Calculated properties

Compound  Symmetry  Case  Theory  Remark  Result
Pd2AuIn4  C2/m  +4.5% shear strain between [010] and [001]  r²SCAN  doubtful: the k-mesh, or the interpolation on it, may be too coarse  lowest optical phonon at the zone centre (negative if imaginary) 60.57 cm⁻¹
K2MgBrClI2  Immm  -  HSE06+BSE  -  refractive index at 589 nm with excitons 1.980
ordered Ga0.8Al0.2N  I-4m2  at 2 GPa  GGA-PBEsol  -  volume 11.1 Å³/atom
Ti2Rh  I4/mmm  -  LDA  -  volume 14.4 Å³/atom